Computed values

Crystal  Symmetry  System  Theory  Result  experimental value
U$_{2}$SbN$_{2}$  I4/mmm, tetragonal  -  r2SCAN+rVV10  ρ$_{calc}$ 11.21 g/cm³; energy relative to competing phases -184 meV/atom; cohesive energy 6.38 eV atom⁻¹; Fermi-level density of states 0.47 per eV per atom  density = 11.116 g/cm³ ((Na0.25Bi0.75)2O2Cl type, X-ray density)
LiH$_{3}$F$_{4}$  R32, rhombohedral  -  PBE  total magnetic moment per atom 0.00 Bohr magnetons per atom  -
Sc$_{3}$SbTe$_{3}$  P2$_{1}$/m, monoclinic  -  r²SCAN  volume 29.3 A^3/atom  -
AgRuF$_{6}$  P4$_{2}$/mcm, tetragonal  -  r2SCAN+rVV10  total magnetic moment per atom 0.00 Bohr magnetons per atom  -
Pb$_{4}$NdTe$_{5}$  R$\bar{3}$m, rhombohedral  -  r2SCAN+rVV10  ρ$_{calc}$ 7.75 g/cm³; energy relative to competing phases 80 meV/atom; Fermi-level density of states 0.43 per eV per atom  -
CaFe3Co2  P6/mmm  -  r²SCAN  largest local moment 2.91 μB; magnetic polarization J 1.51 T; modulus of the electron spin polarization P(E$_{F}$) 56 %; magnetic energy difference ΔE = E$_{other}$ − E$_{FM}$ (lowest-energy other order) 113.4 meV per magnetic atom  -
CuZn$_{2}$GaPoTe$_{3}$  Pmn2$_{1}$, orthorhombic  -  r²SCAN  volume 28.7 A^3/atom  -
W$_{7}$Ir$_{11}$Zn$_{2}$  Pmm2, orthorhombic  -  PBE  shear modulus μ 163 GPa; Young's modulus 414 GPa  -
SrCoS2  Cmcm  -  r2SCAN+rVV10  formation energy per atom -1.43 eV atom⁻¹  -
Bi$_{2}$Cd$_{3}$I$_{12}$  P622, hexagonal  -  r2SCAN+rVV10  total magnetic moment per atom 0.00 Bohr magnetons per atom  -
iron oxyfluoride  Pmmn, orthorhombic  -  HSE06  computed min. direct gap 3.62 eV  -
Na$_{2}$Co$_{3}$Sb$_{2}$O$_{7}$  P3, trigonal  double counting: following, kelvin: 600  PBEsol+DMFT at 600 K  spectral weight on magnetic ions normalised to the total at the poorer edge of the DMFT energy gap, assigned 0 if there is no gap or a broad band sets it 4 %; mean persistent Co moment (DMFT) 2.8 μB  -
WFe$_{4}$Al$_{3}$  Im$\bar{3}$m, cubic  -  r²SCAN  volume 11.8 A^3/atom  -
ordered Ga$_{0.25}$Al$_{0.75}$P  P2$_{1}$, monoclinic  -  a fit to the RPA's screening (on r2SCAN's bands)  inverse screening length 1.22 Å⁻¹  -
perovskite calcium hafnium sulfide  -  -  HSE06  computed min. direct gap 2.34 eV  -
Cs3AgTe2  R-3c  -  r²SCAN  total magnetic moment per atom 0.00 Bohr magnetons per atom  -